When cubic Li4Al3H13 [I-43m] is calculated with DFT-r2SCAN, the formation energy is -0.19 eV/atom.